AgNaO in P4/mmm; GGA-PBE (remark: doubtful); density of states within about 0.2 eV of the Fermi level: 0.082 states/eV per atom
TiZnCO in R3m, under biaxial strain of +1.5% in the (10-10) plane, other dimensions fixed; GGA-PBE (remark: doubtful: the gap is so narrow that the bands may be crossed or inverted); calculated smallest direct gap: 1.071 eV
PbInCo3S2 in R-3m, biaxially strained by -4.5% in the (0001) plane; GGA-PBEsol; energy relative to the unstrained cell: 59.56 meV/atom; mean in-plane stress, positive in tension: -14.91 GPa
PbAl2ZrO6 in P4/mmm; HSE06@PBE; calculated band gap: 3.26 eV
SnSi5C4Ge2 in R3; GGA-PBEsol; formation energy: 0.28 eV per atom
AlGa2SbAs2 in P3m1; r²SCAN; formation energy: -0.36 eV per atom
FeBi2ScO6 in R3; LAK (remark: doubtful: it includes the strain energy of another functional's geometry); formation energy: -2.08 eV per atom
AlSc2InN4 in P3m1; GGA-PBE; elastic constant C13: 107.7 GPa; elastic constant C33: 193.4 GPa; elastic constant C44: 57.48 GPa